When orthorhombic CaZrO3 is calculated with r²SCAN+rVV10 with PBEsol's Born charges and ε∞, the static permittivity (at 0 K) is 35.9.